Simulation summary

CdO, thin (101)-oriented layer, about 10 Å thick, with Hg for the outermost Cd | DFT-PBEsol | electron affinity 5.00 eV
Ti3Al7 (P-1), In substituting for Al (site 3 of 4), 1 in 21 | rev-vdW-DF2 | density of states within about 0.4 eV of the Fermi level 0.471 states/eV per atom
orthorhombic YFeO3(100) surface (Pnma), 11.1 Å film | DFT-HSE06 (remark: doubtful: the run may have ended in a false, metastable or unconverged electronic or spin state) | electron affinity 4.17 eV
V3GaN (Cmcm), v_N[0] center, 30-atom cell | HISS | density of states within about 0.4 eV of the Fermi level 0.410 states/eV per atom
Zr2RuGa3 (P63/mmc), V_Ru[0] center, 36-atom cell, from the pure elements | r2SCAN+SOC (remark: doubtful: it includes the strain energy of another functional's geometry) | formation energy 2.51 eV
Pt2Ni3Cu5 (P-6m2) | DFT-PBEsol | density of states within about 0.4 eV of the Fermi level 1.022 states/eV per atom
PbCuAsF (P4/nmm) | DFT-r2SCAN | calculated band gap 0.00 eV
Mg4Zr4PdAu3In4 (P-43m) | DFT-PBEsol | reflectance at 589 nm 46.24 % | refractive index at 589 nm 3.309 | extinction coefficient at 589 nm 2.460 | refractive index at 193 nm 1.077 | extinction coefficient at 193 nm 2.501
BaYIn2 (P4/mmm) | rev-vdW-DF2 | density of states within about 0.4 eV of the Fermi level 0.681 states/eV per atom
CuCdGaS3(010) surface (Cm), 7.7 Å film | HSE12s | calculated band gap 2.63 eV
Y3PdCu2(110) surface (P4/mmm), 9.7 Å film | SCAN+rVV10 | work function 3.33 eV
TiAu2 (I4/mmm), Mg substituting for Au, 25% Mg | WC (remark: doubtful: the cells may differ in a second way, such as a distortion that only some of them made, so their differences needn't come from the stated change) | density of states within about 0.4 eV of the Fermi level 0.790 states/eV per atom | spin polarisation near the Fermi level 24.91 % | net spin moment of the cell 1.595 μB | largest spin moment on one atom 0.754 μB
Zr5Se5O3 (Cm) | DFT-PBEsol | calculated band gap 0.00 eV
Cr3Ge (Pm-3n), Co substituting for Ge, 1 in 8 | HISS | density of states within about 0.4 eV of the Fermi level 0.535 states/eV per atom
Fe3Pt2Pd, thin (101)-oriented layer, about 10 Å thick ({301} on the underlying tetragonal axes), with Ag for the outermost Pt | DFT-HSE06 | density of states within about 0.2 eV of the Fermi level 0.364 states/eV per atom | spin polarisation near the Fermi level -34.81 % | largest spin moment on one atom 3.478 μB
ThNpO2Se2 (Imma) | DFT-PBEsol | mean distance from Th to its 4 nearest neighbours 2.390 Å